Computed values

At the r2SCAN+rVV10 level, Ag$_{7}$MnGaSn$_{3}$Te$_{4}$Se$_{8}$ (P1) shows a density of 5.87 g/cm³, an energy above competing phases of 67 meV/atom and a cohesive energy of 3.23 eV/atom.

At the r2SCAN meta-GGA level, Li3CuAl4Si8O24 (P2) shows a bulk modulus of 150 GPa.

According to r2SCAN+U, Fe$_{7}$CrMo$_{12}$O$_{48}$ (P1) (remark: the magnetic order is undecided) has a largest atomic moment of 4.03 μB, a magnetisation of 0.02 T and a lead of parallel spins over the best other order of -8 meV per magnetic atom.

According to r2SCAN meta-GGA, the (001) facet of Hf$_{2}$TaC$_{3}$ (I4/mmm) has a work function of 3.3 eV.

According to r2SCAN+rVV10, Sc$_{5}$O$_{7}$ (C2/m) has a formation energy of -3.8 eV per atom.

According to r2SCAN+rVV10, SrZn$_{3}$O$_{4}$ (Cmc2$_{1}$) has a density of 5.50 g/cm³, an energy above competing phases of 69 meV/atom and a cohesive energy of 4.25 eV/atom.

At the HSE06 hybrid DFT level, Hf$_{2}$Ti$_{9}$SbO$_{24}$ (P1) shows a formation energy of -3.1 eV per atom.

According to r2SCAN meta-GGA, Mn$_{2}$InN (I4/mmm) has a shear modulus of 45 GPa and a Young's modulus of 114 GPa.